Calculated properties

rhombohedral Ba<sub>4</sub>ZnIr<sub>3</sub>O<sub>12</sub> (space group R-3m) was studied in r2SCAN, where its magnetic moment equals 0.0 μB per atom.
Within r2SCAN, LaZn2InAl (space group I-4m2) is found to have an interband ε2 (0.5 eV) of 28, an interband ε2 (0.75 eV) of 30, an interband ε2 (1 eV) of 33, an interband ε2 (1.25 eV) of 30, an interband ε2 (1.5 eV) of 25 and an interband ε2 (2 eV) of 26.
rhombohedral Ca<sub>2</sub>NiRh<sub>3</sub> (space group R-3m) was studied in r2SCAN, where its bulk modulus equals 129 GPa.
monoclinic Ba<sub>2</sub>Ir<sub>2</sub>Sn<sub>2</sub>B (space group C2/m) was studied in r2SCAN, where its field gradient Vzz (Ba) equals 5.11 ×10²¹ V/m², its field gradient's asymmetry (Ba) equals 0.23, its quadrupole coupling size (Ba) equals 29.1 MHz, its highest NQR line (Ba) equals 14.7 MHz, its field gradient Vzz (Sn) equals 15.5 ×10²¹ V/m² and its field gradient's asymmetry (Sn) equals 0.55.
Within r2SCAN, cubic K<sub>4</sub>NaZn<sub>3</sub>F<sub>12</sub> (space group Im-3m) is found to have a magnetic moment of 0.1 μB per atom.
Within r2SCAN, trigonal ZnSnTeO<sub>6</sub> (space group P-31c) is found to have a distance to the next valence band of 0.00 eV.
monoclinic Sr<sub>2</sub>BiCrO<sub>6</sub> (space group C2/m) was studied in r2SCAN+U, where its electron effective mass equals 0.70 electron masses.
Within r2SCAN, Tb3Ir2Ge3 (space group Cmcm) is found to have an interband ε2 (3 eV) of 13 and an interband ε2 (5 eV) of 9.2.
Within r2SCAN, orthorhombic Sc<sub>6</sub>Ni<sub>5</sub>Ga (space group Cmmm) is found to have a mean interband ε2 from 800 to 2500 nm of 18.
tetragonal Mn2B (space group I4/mcm) was studied in r2SCAN, where its elastic constant (C11) equals 445 GPa, its elastic constant (C12) equals 131 GPa, its elastic constant (C13) equals 117 GPa, its elastic constant (C33) equals 354 GPa, its elastic constant (C44) equals 194 GPa and its elastic constant (C66) equals 204 GPa.
tetragonal Mn<sub>2</sub>Pt<sub>5</sub>Cu (space group I4/mmm) was studied in r2SCAN, where its permittivity at 633 nm (ε1) equals -2.0 and its permittivity at 633 nm (ε2) equals 29.
Within r2SCAN, tetragonal PrScGe (space group I4/mmm) is found to have a states at the Fermi level of 0.49 per eV per atom.
Within r2SCAN, tetragonal NbV<sub>2</sub>Ir (space group P4<sub>2</sub>/mmc) is found to have an interband ε2 (3 eV) of 18 and an interband ε2 (5 eV) of 11.
Within r2SCAN, K2ZnPd2O6 (space group C2/m) is found to have a calculated least direct gap of 1.78 eV.
NaLi4Pa3Se8 (space group R-3m) was studied in r2SCAN, where its plasma frequency equals 0.97 eV, its rms Fermi velocity equals 1.46 ×10⁵ m/s, its resistivity times mean free path equals 82.1 ×10⁻¹⁶ Ω m², its lowest plasma frequency equals 0.77 eV, its highest plasma frequency equals 1.05 eV and its resistivity times mean free path along best axis equals 70.2 ×10⁻¹⁶ Ω m².
rhombohedral RbPt<sub>2</sub>Se<sub>3</sub> (space group R-3m) was studied in r2SCAN+rVV10 shifted to the HSE06 gap, where its calculated onset above band gap equals 0.06 eV, its onset of direct absorption at 10 per μm equals 2.07 eV, its direct absorption at 589 nm equals 12 per μm and its efficiency of an ideal solar cell 0.5 μm thick by direct absorption equals 26.6 %.
Within HSE06, monoclinic BaFe<sub>2</sub>IrO<sub>6</sub>(O<sub>2</sub>) (space group C2/m) is found to have a calculated least direct gap of 0.84 eV.
cubic CaYIrPd (space group F-43m) was studied in r2SCAN, where its unscreened plasma energy of free electrons equals 2.26 eV, its lowest plasmon equals 10.65 eV, its plasmonic quality −ε1/ε2 at 633 nm equals 0.72, its sunlight absorbed by an opaque piece equals 35 %, its daylight through a 10 nm film equals 35 % and its mean interband ε2 from 800 to 2500 nm equals 55.
Tl5NpO6 (space group C2/m) was studied in HSE06, where its calculated band gap equals 2.1 eV.
orthorhombic Ba<sub>2</sub>AgAu<sub>3</sub> (space group Fmmm) was studied in r2SCAN, where its electrons per atom (filled shells, Ba 5p) equals 6.0, its band centre from the Fermi level (filled shells, Ba 5p) equals -14.11 eV, its electrons per atom (filled shells, Ag 4d) equals 9.9, its band centre from the Fermi level (filled shells, Ag 4d) equals -4.99 eV, its electrons per atom (filled shells, Au 5d) equals 9.8 and its band centre from the Fermi level (filled shells, Au 5d) equals -4.47 eV.
Within r2SCAN, rhombohedral Sr<sub>2</sub>Pd<sub>2</sub>Au<sub>15</sub> (space group R-3m) is found to have a volume of 20 Å³ per atom.
Within r2SCAN, orthorhombic AcMg<sub>2</sub>Pt (space group Cmcm) is found to have a states at the Fermi level per eV per atom of its element (Ac 6d) of 0.86, a states at the Fermi level per eV per atom of its element (Ac 5f) of 0.18 and a states at the Fermi level per eV per atom of its element (Pt 5d) of 0.13.
tetragonal Ag<sub>2</sub>SnBi (space group P4/mmm) was studied in r2SCAN, where its nearest neighbours (Ag–Ag) equals 2.94 Å, its nearest neighbours (Ag–Sn) equals 3.06 Å and its nearest neighbours (Ag–Bi) equals 3.22 Å.
Within r2SCAN, tetragonal Cu<sub>2</sub>InGaSe<sub>4</sub> (space group I-4) is found to have an electron mass (in the ab plane) of 0.064 m_e and an electron mass (along c) of 0.067 m_e.